First-principles data

crystal & symmetry & method & mass-specific heat of formation −ΔHf/m from the RPA [kJ/g] \\
\hline
B20 NiSi & P213 & derived from the RPA on formation and cohesion (on PBEsol's orbitals) & 0.642 \\